## half-Heusler YNiBi
derived from the RPA on a second structure type (on r2SCAN's orbitals) results
unsigned energy difference vs. the ZrBeSi-type structure (RPA): 187 meV/atom